Simulation summary

compound; symmetry; case; functional; remark; mean density of states in a window of roughly ±0.4 eV centred on E_F [states/eV per atom]
NbMoS2Se2; P-1, No. 2; neutral molybdenum antisite on the selenium site (next to 2 Mo and 1 Nb), supercell size: 24 atoms; rVV10; doubtful: it relaxed to a cell whose proportions differ from the given one's by over 8%; 0.448
Hf3Zr3MnSn2; P31m; neutral Sn interstitial, 27-atom cell; AM05; -; 0.772